Calculated properties

WC run on Sc4AgRh3 [#229] (remark: doubtful: it includes the strain energy of another functional's geometry) finished: energy of mixing from ScRh and ScAg in the Pm-3m structure = 43.19 meV/atom